1. Ba2ZrPbO6 (space group P4/mmm): SevenNet-0 (machine-learned potential) (remark: without LO-TO splitting) highest zone-center phonon frequency 643 cm-1